Relaxed structures from a DFT study of Si on C's site near the interface of nitrided SiO2 on 4H-SiC(11-20)

They can include metastable forms and reference structures, such as a clean host or a free molecule. Learned potentials proposed many of the starting structures, and made any amorphous part.

A periodic cell (C67H4N12O60Si108, charge +3, net moment 1 μB), relaxed in r2SCAN:
251
Lattice="10.6618 0 0 0 10.0772 0 0.2082 1.0451 27.3764" pbc="T T T"
Si 3.423 6.025 0.09
Si 2.623 0.171 0.549
C 2.667 2.097 0.48
Si 0.899 2.856 0.597
Si 9.878 5.38 0.637
Si 7.998 0.426 0.686
Si 6.15 7.822 0.653
C 6.294 9.69 0.672
Si 6.19 2.852 0.803
N 0.834 4.652 0.806
N 4.465 7.238 0.792
Si 0.942 7.825 0.825
N 1.01 9.556 0.802
N 7.803 2.184 0.881
N 10.03 7.129 0.858
N 5.946 4.559 1.131
Si 4.259 4.679 1.827
Si 0.058 0.234 2.143
C 0.021 2.131 2.102
Si 3.567 2.55 2.121
C 8.893 4.682 2.097
Si 1.719 5.333 2.137
C 7.152 7.181 2.119
Si 8.95 7.817 2.144
C 3.595 9.707 2.127
C 8.948 9.713 2.124
Si 5.399 0.224 2.206
Si 8.874 2.786 2.151
Si 7.101 5.299 2.237
C 5.357 2.066 2.26
C 1.873 7.174 2.261
Si 3.638 7.843 2.263
Si 2.71 0.243 3.725
Si 8.08 0.268 3.728
C 2.689 2.138 3.712
C 8.07 2.169 3.74
Si 0.918 2.748 3.7
C 0.995 4.648 3.705
Si 9.812 5.306 3.698
C 9.813 7.202 3.72
Si 6.33 7.839 3.75
C 0.931 9.708 3.719
C 6.307 9.705 3.737
Si 6.277 2.769 3.781
C 6.355 4.679 3.847
C 4.547 7.274 3.794
Si 0.931 7.826 3.788
Si 4.62 5.406 3.917
Si 0.064 0.265 5.283
Si 5.404 0.263 5.281
C 0.065 2.157 5.262
C 5.389 2.156 5.295
Si 3.616 2.779 5.268
Si 8.954 2.779 5.286
C 3.622 4.676 5.304
C 8.998 4.668 5.273
Si 1.853 5.306 5.289
Si 7.224 5.305 5.345
C 1.847 7.201 5.287
C 7.194 7.195 5.285
Si 8.957 7.826 5.29
Si 3.624 7.854 5.321
C 3.614 9.728 5.27
C 8.955 9.712 5.268
Si 2.73 0.277 6.826
Si 8.065 0.267 6.82
C 2.731 2.168 6.813
C 8.063 2.162 6.822
Si 0.955 2.783 6.817
Si 6.284 2.785 6.837
C 0.969 4.671 6.816
Si 9.863 5.305 6.828
C 4.514 7.201 6.834
C 9.851 7.199 6.817
Si 0.96 7.827 6.837
Si 6.294 7.827 6.826
C 0.957 9.714 6.821
C 6.287 9.712 6.813
C 6.3 4.674 6.85
Si 4.519 5.304 6.858
C 0.068 2.158 8.355
C 5.395 2.16 8.36
Si 3.618 2.784 8.373
Si 8.95 2.782 8.372
C 3.626 4.671 8.375
C 8.96 4.671 8.359
Si 1.848 5.301 8.369
Si 7.182 5.305 8.384
C 1.853 7.196 8.358
C 7.184 7.197 8.353
Si 3.628 7.828 8.38
Si 8.959 7.824 8.363
C 3.62 9.716 8.361
C 8.956 9.71 8.354
Si 0.07 10.343 8.374
Si 5.4 10.345 8.357
C 2.727 2.157 9.915
C 8.059 2.158 9.911
Si 0.943 2.776 9.911
Si 6.277 2.785 9.903
C 0.957 4.665 9.899
C 6.292 4.673 9.911
Si 4.512 5.304 9.916
Si 9.837 5.295 9.909
C 4.523 7.2 9.911
C 9.853 7.191 9.889
Si 0.969 7.82 9.905
Si 6.303 7.826 9.898
C 0.959 9.707 9.921
C 6.291 9.711 9.882
Si 2.737 10.341 9.918
Si 8.069 10.342 9.904
C 5.396 2.168 11.429
C 10.72 2.151 11.446
C 3.635 4.676 11.445
Si 1.843 5.286 11.443
C 1.864 7.191 11.419
C 7.194 7.198 11.422
Si 8.981 7.821 11.439
C 8.957 9.71 11.439
Si 5.414 10.345 11.423
Si 3.601 2.785 11.471
Si 8.93 2.765 11.474
C 8.944 4.66 11.453
Si 7.162 5.303 11.456
Si 3.649 7.822 11.467
C 3.622 9.716 11.462
Si 10.735 10.332 11.484
C 8.035 2.143 13.046
C 2.682 2.164 13.046
Si 0.901 2.739 13.027
Si 6.259 2.789 12.996
C 0.949 4.644 12.987
C 6.282 4.678 13.025
Si 4.493 5.307 13.017
Si 9.851 5.296 12.977
C 4.568 7.189 13.021
C 9.905 7.186 12.961
Si 1.013 7.812 12.994
Si 6.336 7.818 12.993
C 6.307 9.709 12.953
Si 8.081 10.319 13.021
Si 2.723 10.359 13.021
C 0.963 9.695 13.076
N 2.036 7.122 14.241
N 10.588 2.017 14.331
N 5.235 2.156 14.264
N 3.504 4.641 14.32
N 7.343 7.151 14.28
N 9.032 9.588 14.338
Si 1.898 5.387 14.434
Si 5.365 10.473 14.389
Si 3.655 2.888 14.498
Si 7.25 5.388 14.491
Si 3.61 7.84 14.502
Si 8.949 7.828 14.468
C 3.664 9.705 14.492
Si 9.004 2.779 14.558
C 9.012 4.681 14.556
Si 10.624 10.344 14.581
H 3.167 10.058 15.407
O 6.376 10.11 15.578
O 0.933 5.168 15.741
H 8.417 2.271 15.815
O 6.457 4.936 15.815
O 9.665 7.119 15.76
Si 9.993 5.505 15.941
O 4.214 7.316 15.904
O 3.143 2.525 16.008
O 0.467 9.864 16.065
O 4.154 4.668 17.139
Si 5.737 5.039 17.25
Si 6.413 10.007 17.168
Si 3.335 3.307 17.445
O 9.537 5.039 17.413
Si 4.65 7.588 17.442
O 5.149 9.114 17.619
O 7.796 9.322 17.57
Si 0.537 9.95 17.709
O 6.427 1.404 17.768
O 5.846 6.555 17.783
O 0.355 1.43 18.061
O 1.899 3.542 18.116
O 6.415 3.984 18.255
O 1.964 9.44 18.268
O 3.414 7.321 18.442
O 4.229 2.481 18.522
O 10.096 9.108 18.558
Si 5.84 2.548 18.719
Si 0.908 2.611 18.997
Si 9.862 4.985 18.999
Si 8.543 9.255 18.996
O 0.429 5.997 19.329
Si 2.735 8.485 19.332
O 10.295 3.493 19.443
O 7.895 7.996 19.77
O 8.602 5.455 19.91
O 8.284 10.558 19.937
O 3.947 9.275 20.053
O 6.318 2.3 20.226
O 1.724 2.019 20.262
O 1.778 7.884 20.494
Si 0.657 6.758 20.743
Si 8.426 6.84 20.748
Si 7.22 1.169 20.949
O 9.891 7.362 21.24
Si 4.568 9.78 21.441
O 6.157 10.108 21.447
Si 2.316 1.734 21.714
O 3.767 1.051 21.799
O 1.042 5.694 21.919
O 7.437 6.622 22.006
O 8.056 1.922 22.125
O 1.241 10.85 22.491
O 2.519 3.093 22.579
O 9.65 4.107 22.639
O 4.254 8.625 22.553
O 6.966 4.195 22.898
Si 8.294 3.26 23.006
Si 10.824 5.128 23.153
Si 6.818 5.769 23.237
O 5.281 6.296 23.523
Si 4.961 7.872 23.769
O 10.185 6.347 23.989
O 6.394 8.534 24.016
Si 2.246 3.314 24.146
Si 0.948 10.766 24.065
O 1.148 4.474 24.261
O 10.049 10.72 24.376
O 8.518 2.798 24.56
O 7.654 5.971 24.628
O 1.686 9.46 24.72
O 1.627 1.962 24.804
O 3.562 3.662 25.018
Si 9.056 6.641 25.071
O 4.031 8.213 25.129
O 8.865 8.247 25.062
O 7.51 10.516 25.075
Si 8.84 1.348 25.169
Si 7.408 8.92 25.18
Si 2.896 9.204 25.709
Si 3.945 4.053 26.522
O 3.798 5.75 26.529
O 9.457 6.109 26.564
O 6.827 8.344 26.584
O 3.388 10.492 26.568
H 0.357 3.633 26.738
O 9.172 1.354 26.757
O 5.501 3.643 26.821
O 2.26 8.148 26.94
H 5.944 11.105 27.177

A periodic cell (C67H4N12O60Si108, charge +2), relaxed in r2SCAN:
251
Lattice="10.6618 0 0 0 10.0772 0 0.2082 1.0451 27.3764" pbc="T T T"
Si 5.232 5.74 0.097
Si 2.624 0.108 0.543
C 2.7 2.042 0.512
Si 0.9 2.862 0.605
Si 9.849 5.378 0.642
C 6.368 9.721 0.646
Si 8.081 0.439 0.727
N 0.751 4.637 0.748
Si 0.879 7.86 0.729
Si 6.306 2.866 0.767
N 6.333 4.657 0.839
Si 6.239 7.92 0.801
N 0.986 9.613 0.813
N 7.887 2.185 0.89
N 4.656 7.131 0.905
N 9.957 7.135 0.861
Si 3.644 4.639 1.887
C 0.051 2.14 2.123
C 8.943 4.688 2.148
Si 1.593 5.355 2.109
C 3.634 9.664 2.105
Si 5.424 0.235 2.2
Si 0.094 0.252 2.168
C 5.414 2.099 2.209
Si 3.596 2.468 2.155
Si 8.928 2.8 2.191
Si 7.217 5.319 2.237
C 1.817 7.212 2.187
C 7.228 7.206 2.167
Si 3.617 7.76 2.225
Si 9.003 7.823 2.192
C 8.982 9.72 2.159
Si 2.726 0.204 3.731
Si 8.1 0.269 3.748
C 2.704 2.097 3.726
C 8.087 2.167 3.747
Si 0.934 2.764 3.712
C 0.935 4.662 3.724
C 9.837 7.201 3.749
C 0.946 9.706 3.732
C 6.319 9.709 3.728
Si 6.3 2.767 3.765
C 6.356 4.673 3.76
Si 9.825 5.303 3.751
Si 4.637 5.375 3.819
C 4.548 7.239 3.77
Si 0.951 7.826 3.76
Si 6.325 7.841 3.771
C 3.628 4.66 5.239
Si 0.079 0.263 5.292
Si 5.412 0.257 5.283
C 0.073 2.155 5.262
C 5.402 2.152 5.272
Si 3.625 2.765 5.264
Si 8.963 2.778 5.301
C 8.97 4.665 5.287
Si 1.848 5.302 5.263
Si 7.213 5.297 5.317
C 1.858 7.195 5.268
C 7.196 7.19 5.281
Si 3.633 7.825 5.311
Si 8.969 7.823 5.302
C 3.633 9.703 5.265
C 8.965 9.708 5.278
Si 2.739 0.262 6.824
Si 8.072 0.26 6.83
C 2.74 2.157 6.803
C 8.067 2.154 6.822
Si 0.963 2.778 6.817
Si 6.291 2.776 6.83
C 0.973 4.667 6.802
C 6.293 4.665 6.818
Si 4.518 5.295 6.829
Si 9.861 5.299 6.832
C 4.52 7.188 6.824
C 9.856 7.192 6.819
Si 0.968 7.817 6.827
Si 6.296 7.817 6.83
C 0.966 9.705 6.82
C 6.294 9.704 6.807
C 0.071 2.151 8.347
C 5.397 2.152 8.346
C 3.624 4.662 8.347
C 1.855 7.19 8.347
C 7.187 7.19 8.346
Si 3.622 2.774 8.366
Si 8.956 2.774 8.375
C 8.959 4.663 8.354
Si 1.849 5.295 8.36
Si 7.184 5.298 8.37
Si 3.628 7.816 8.376
Si 8.964 7.815 8.367
C 3.626 9.705 8.354
C 8.961 9.703 8.356
Si 0.075 10.335 8.377
Si 5.403 10.336 8.358
C 2.728 2.15 9.901
C 8.059 2.15 9.903
Si 0.948 2.769 9.905
Si 6.282 2.777 9.895
C 0.955 4.658 9.886
C 6.288 4.665 9.892
Si 4.515 5.297 9.9
Si 9.84 5.29 9.907
C 4.523 7.193 9.902
C 9.853 7.185 9.888
Si 0.969 7.81 9.897
Si 6.3 7.816 9.895
C 0.961 9.699 9.918
C 6.293 9.703 9.877
Si 2.736 10.331 9.914
Si 8.07 10.333 9.906
C 10.717 2.142 11.434
C 5.395 2.16 11.417
C 3.631 4.67 11.427
C 8.937 4.653 11.441
Si 1.846 5.281 11.431
Si 7.164 5.298 11.443
C 1.861 7.188 11.412
C 7.189 7.195 11.416
Si 8.976 7.813 11.432
C 8.952 9.704 11.439
Si 5.41 10.336 11.417
Si 3.606 2.777 11.456
Si 8.933 2.759 11.466
Si 3.641 7.812 11.458
C 3.623 9.708 11.452
Si 10.729 10.322 11.481
C 8.03 2.137 13.036
C 2.677 2.155 13.027
Si 0.902 2.733 13.011
Si 6.262 2.781 12.983
C 0.941 4.636 12.972
C 6.275 4.671 13.012
Si 4.491 5.302 13
Si 9.854 5.295 12.96
C 4.561 7.184 13.02
C 9.896 7.182 12.958
Si 1.002 7.8 12.977
Si 6.327 7.808 12.983
C 6.302 9.703 12.95
Si 2.712 10.347 13.007
Si 8.078 10.31 13.014
C 0.958 9.688 13.077
N 2.018 7.114 14.237
N 10.584 2.015 14.319
N 5.232 2.148 14.254
N 3.499 4.634 14.306
N 7.329 7.145 14.277
N 9.014 9.589 14.347
Si 1.888 5.38 14.414
Si 8.941 7.826 14.444
Si 5.348 10.461 14.372
Si 9.001 2.776 14.538
Si 3.65 2.882 14.463
C 9.005 4.677 14.54
Si 7.247 5.385 14.469
Si 3.591 7.83 14.492
C 3.651 9.695 14.481
Si 10.601 10.341 14.568
H 3.144 10.056 15.387
O 6.329 10.087 15.586
O 0.922 5.159 15.729
H 8.419 2.277 15.803
O 6.464 4.914 15.803
O 9.651 7.117 15.751
Si 9.982 5.504 15.914
O 4.16 7.321 15.926
O 3.128 2.521 15.978
O 0.423 9.909 16.09
O 4.151 4.667 17.122
Si 5.737 5.027 17.225
Si 6.372 9.982 17.167
Si 3.319 3.311 17.399
O 9.516 5.042 17.397
Si 4.632 7.568 17.451
O 7.746 9.277 17.576
O 5.114 9.098 17.657
Si 0.514 9.926 17.723
O 6.412 1.38 17.776
O 5.846 6.543 17.762
O 1.883 3.566 18.07
O 0.442 1.381 18.202
O 1.916 9.31 18.238
O 6.393 3.969 18.253
O 4.198 2.471 18.484
O 3.45 7.273 18.517
O 10.048 9.106 18.572
Si 5.804 2.533 18.698
Si 0.95 2.655 19.025
Si 9.836 4.977 18.974
Si 8.492 9.223 18.995
O 0.389 6.003 19.32
Si 2.7 8.434 19.346
O 10.294 3.497 19.429
O 7.852 7.967 19.793
O 8.58 5.428 19.914
O 8.211 10.523 19.936
O 3.839 9.323 20.074
O 6.248 2.274 20.221
O 1.832 2.255 20.327
O 1.756 7.834 20.529
Si 0.609 6.731 20.747
Si 8.391 6.806 20.756
Si 7.138 1.129 20.932
O 9.849 7.342 21.255
Si 4.484 9.772 21.465
O 6.079 10.075 21.45
Si 2.36 1.898 21.785
O 3.716 1.042 21.892
O 0.949 5.633 21.912
O 7.416 6.559 22.035
O 7.973 1.852 22.127
O 1.148 1.08 22.514
O 4.202 8.575 22.54
O 2.71 3.202 22.709
O 9.585 4.01 22.664
O 6.917 4.13 22.943
Si 8.23 3.165 23.026
Si 10.733 5.071 23.145
Si 6.754 5.71 23.244
O 5.22 6.248 23.515
Si 4.839 7.816 23.784
O 10.034 6.269 23.968
O 6.282 8.485 24.085
Si 1.033 10.868 24.091
Si 2.278 3.429 24.242
O 1.068 4.474 24.264
O 1.924 9.582 24.48
O 10.143 10.674 24.48
O 8.443 2.644 24.563
O 7.524 5.923 24.687
O 1.718 2.046 24.887
Si 8.972 6.524 25.119
Si 8.868 1.239 25.22
O 3.492 4 25.18
O 3.946 8.073 25.151
O 8.771 8.133 25.173
Si 7.322 8.785 25.227
O 7.535 10.364 25.233
Si 2.81 9.111 25.733
O 9.361 6.02 26.603
O 3.412 10.391 26.598
H 0.402 3.545 26.744
Si 4.01 3.998 26.69
O 6.619 8.07 26.67
O 9.222 1.34 26.787
O 5.594 3.603 26.799
O 1.822 8.344 26.76
H 6.009 11.109 27.15
O 4.135 5.723 27.247

A periodic cell (C67H4N12O60Si108), relaxed in r2SCAN:
251
Lattice="10.6618 0 0 0 10.0772 0 0.2082 1.0451 27.3764" pbc="T T T"
O 3.754 4.499 0.048
Si 2.58 0.069 0.581
C 2.636 1.975 0.564
Si 0.862 2.821 0.631
Si 9.815 5.367 0.634
Si 8.002 0.406 0.736
C 6.301 9.716 0.725
Si 6.24 2.837 0.827
N 0.707 4.592 0.765
N 4.686 7.057 0.795
Si 0.847 7.817 0.753
Si 6.236 7.873 0.765
N 0.938 9.57 0.839
N 7.833 2.148 0.923
N 6.19 4.577 0.921
N 9.932 7.109 0.898
Si 3.674 4.613 1.823
C 10.664 2.101 2.147
C 8.886 4.658 2.135
Si 1.603 5.292 2.112
Si 3.662 7.675 2.13
C 3.597 9.605 2.121
Si 0.046 0.211 2.179
Si 5.372 0.207 2.226
Si 3.542 2.46 2.212
Si 8.878 2.772 2.194
Si 7.125 5.275 2.212
C 1.818 7.159 2.18
C 7.188 7.166 2.198
Si 8.95 7.78 2.202
C 8.938 9.683 2.164
C 5.354 2.058 2.276
Si 2.695 0.146 3.727
Si 8.058 0.233 3.746
Si 0.898 2.725 3.72
C 0.897 4.621 3.732
Si 9.786 5.265 3.731
Si 0.939 7.776 3.741
C 0.911 9.658 3.744
C 2.656 2.037 3.768
C 8.049 2.133 3.768
Si 6.258 2.738 3.783
C 6.327 4.635 3.794
Si 4.6 5.323 3.786
C 4.525 7.193 3.76
C 9.817 7.163 3.758
Si 6.298 7.79 3.762
C 6.284 9.665 3.755
C 3.601 4.621 5.247
Si 0.05 0.222 5.289
Si 5.384 0.216 5.286
C 0.039 2.115 5.281
C 5.37 2.112 5.304
Si 3.592 2.726 5.27
Si 8.931 2.743 5.302
C 8.943 4.63 5.293
Si 1.822 5.26 5.252
Si 7.182 5.262 5.316
C 1.837 7.154 5.272
C 7.174 7.155 5.296
Si 3.617 7.779 5.285
Si 8.945 7.783 5.296
C 3.606 9.658 5.277
C 8.937 9.671 5.287
C 2.713 2.119 6.824
C 8.041 2.119 6.838
Si 0.938 2.742 6.816
Si 6.264 2.742 6.835
C 0.95 4.631 6.81
C 6.27 4.63 6.835
Si 4.492 5.256 6.815
Si 9.838 5.264 6.821
C 4.499 7.151 6.824
C 9.837 7.158 6.827
Si 0.951 7.779 6.816
Si 6.277 7.779 6.824
C 0.943 9.669 6.829
C 6.271 9.668 6.824
Si 2.717 10.301 6.819
Si 8.048 10.302 6.827
C 5.377 2.12 8.365
C 10.713 2.119 8.36
Si 3.602 2.742 8.367
Si 8.935 2.743 8.373
C 3.607 4.631 8.355
C 8.941 4.631 8.36
Si 1.832 5.262 8.351
Si 7.164 5.265 8.365
C 1.839 7.157 8.351
C 7.17 7.158 8.355
Si 3.613 7.782 8.363
Si 8.947 7.782 8.36
C 3.607 9.672 8.362
C 8.943 9.671 8.364
Si 5.385 10.304 8.358
Si 10.719 10.301 8.374
C 2.712 2.121 9.915
C 8.043 2.121 9.915
Si 0.933 2.74 9.903
Si 6.266 2.748 9.896
C 0.941 4.629 9.892
C 6.275 4.637 9.901
Si 4.501 5.267 9.893
Si 9.826 5.26 9.9
C 4.511 7.164 9.904
C 9.841 7.156 9.892
Si 0.957 7.78 9.89
Si 6.288 7.786 9.89
C 0.947 9.67 9.925
C 6.279 9.674 9.886
Si 2.723 10.301 9.912
Si 8.056 10.304 9.905
C 5.383 2.135 11.428
C 10.706 2.116 11.442
C 3.622 4.645 11.431
C 8.927 4.628 11.445
Si 1.837 5.255 11.424
Si 7.154 5.273 11.438
C 1.852 7.163 11.415
C 7.181 7.169 11.419
Si 8.968 7.787 11.428
C 8.943 9.678 11.446
Si 5.401 10.31 11.417
Si 8.922 2.733 11.465
Si 3.595 2.752 11.457
Si 3.633 7.786 11.45
C 3.613 9.683 11.458
Si 10.72 10.296 11.479
C 2.669 2.134 13.039
C 8.022 2.115 13.044
Si 0.894 2.712 13.009
Si 6.253 2.759 12.983
C 0.936 4.615 12.971
C 6.27 4.649 13.015
Si 4.486 5.28 12.994
Si 9.849 5.273 12.954
C 4.557 7.162 13.019
C 9.893 7.16 12.959
Si 1 7.778 12.974
Si 6.323 7.786 12.978
C 6.297 9.681 12.955
Si 2.708 10.326 13.007
Si 8.075 10.287 13.016
C 0.954 9.667 13.083
N 2.019 7.096 14.24
N 10.579 1.999 14.325
N 5.226 2.132 14.26
N 3.496 4.617 14.308
N 7.328 7.128 14.278
Si 1.887 5.36 14.406
Si 8.942 7.807 14.439
N 9.018 9.57 14.355
Si 5.349 10.445 14.372
Si 8.996 2.757 14.538
Si 3.645 2.864 14.468
C 9.005 4.659 14.538
Si 7.249 5.367 14.461
Si 3.594 7.813 14.487
C 3.652 9.678 14.484
Si 10.606 10.325 14.573
H 3.144 10.034 15.39
O 6.35 10.099 15.58
O 0.923 5.141 15.723
O 9.652 7.1 15.748
H 8.419 2.265 15.808
O 6.479 4.902 15.804
Si 9.984 5.487 15.908
O 4.184 7.325 15.922
O 3.141 2.522 15.996
O 0.454 9.924 16.098
O 4.174 4.683 17.116
Si 5.759 5.037 17.225
Si 6.415 10.014 17.16
Si 3.342 3.33 17.406
O 9.537 5.03 17.394
Si 4.667 7.586 17.441
O 5.176 9.105 17.648
O 7.818 9.368 17.564
O 5.877 6.555 17.75
Si 0.576 9.975 17.731
O 6.415 1.414 17.761
O 1.913 3.614 18.075
O 0.493 1.435 18.195
O 1.989 9.384 18.248
O 6.414 3.991 18.259
O 4.219 2.501 18.498
O 3.478 7.312 18.501
O 10.111 9.161 18.579
Si 5.827 2.556 18.711
Si 0.994 2.7 19.046
Si 9.871 5.012 18.973
Si 8.552 9.297 18.994
O 0.427 6.045 19.291
O 10.333 3.536 19.443
Si 2.767 8.485 19.354
O 7.905 8.026 19.746
O 8.609 5.485 19.88
O 8.278 10.592 19.94
O 3.935 9.324 20.084
O 6.292 2.304 20.22
O 1.891 2.307 20.329
O 1.793 7.884 20.503
Si 0.654 6.771 20.726
Si 8.425 6.866 20.728
Si 7.208 1.191 20.96
O 9.893 7.387 21.216
Si 4.57 9.793 21.49
O 6.165 10.12 21.457
O 3.797 1.084 21.839
Si 2.441 1.942 21.79
O 1.017 5.674 21.872
O 7.422 6.654 21.964
O 8.038 1.957 22.123
O 1.228 1.122 22.497
O 9.608 4.142 22.601
O 4.295 8.626 22.565
O 2.813 3.238 22.707
O 6.93 4.224 22.844
Si 8.261 3.301 23.009
Si 10.797 5.137 23.127
Si 6.79 5.802 23.202
O 5.263 6.321 23.456
Si 4.869 7.858 23.867
O 10.196 6.364 23.96
Si 1.049 10.941 24.082
Si 2.352 3.458 24.243
O 1.107 4.457 24.209
O 6.26 8.554 24.243
O 10.154 10.911 24.427
O 1.799 9.594 24.503
O 8.488 2.866 24.563
O 7.677 5.971 24.55
O 1.814 2.066 24.868
O 8.856 8.272 24.895
O 7.571 10.558 24.943
Si 9.052 6.674 25.033
O 3.797 8.103 25.067
Si 8.861 1.418 25.177
O 3.508 4.019 25.228
Si 7.446 8.981 25.212
Si 2.72 9.109 25.736
O 9.38 6.159 26.535
O 3.328 10.38 26.602
O 7.182 8.529 26.741
O 9.125 1.346 26.765
H 0.356 3.5 26.771
Si 3.952 3.942 26.773
O 1.744 8.32 26.756
O 5.529 3.509 26.869
Si 5.414 6.605 27.015
H 5.946 11.078 27.214
